DFT results

## Mg at the Ir(111)/α-quartz SiO₂(0001) coincidence interface with O-terminated SiO₂, most stable site, one solute atom per 0.83 nm², matched at 13:4 surface cells, rotated by 13.9°, SiO2 strained by -0.4% and -0.4%
r²SCAN results
remark: an idealized interface, with no sites tried inside the SiO2; the partner has distorted; a lower, rearranged form isn't counted
nearest O neighbor distance of the Mg solute: 1.92 Å
nearest Si neighbor distance of the Mg solute: 2.65 Å
atoms-in-molecules (AIM) charge of the Mg solute atom: 1.76 e
Mg solute Voronoi volume: 13.0 Å^3